formula; symmetry; functional; remark; ΔH_mix relative to Sn₃Ge₃Si₄ (Cm) and Pb₃Ge₃Si₄ (Cm) [meV atom⁻¹]
Sn₂PbGe₃Si₄; Pm; DFT (LDA); doubtful: it includes the strain energy of another functional's geometry; 0.368
SnPb₅Ge₆Si₈; Pm; DFT-PBEsol; doubtful: it includes the strain energy of another functional's geometry; 0.306